Computed values

formula & space group & method & aggregate shear-wave velocity V$_S$ [km/s] & elastic Debye temperature θ$_D$ [K] \\
\hline
Sr$_2$TlInBrCl$_5$ & P1, #1 & DFT-PBEsol & 1.245 & 129.7 \\
Ta$_{10}$CoIr & C2/m, #12 & PET-OMat-S (machine-learned potential) & 2.087 & 270.2 \\
Hf2TaSn & Ama2 & PET-OMat-S (machine-learned potential) & 1.560 & 190.8 \\
Rb$_2$NaAgTiSe$_4$ & C222, #21 & DFT-PBEsol & 1.513 & 160.9 \\
BaPt$_4$Au & P-6m2, #187 & PET-OMat-S (machine-learned potential) & 1.972 & 240.7 \\
Mg$_4$STe$_2$Se & Pm, #6 & DFT-PBEsol & 2.025 & 221.8 \\
Cd$_3$ZnSeTe$_3$ & Cm, #8 & DFT-PBEsol & 1.675 & 178.3 \\
HfZrTa$_2$N$_2$ & Imma, #74 & PET-OMat-S (machine-learned potential) & 2.829 & 386.3 \\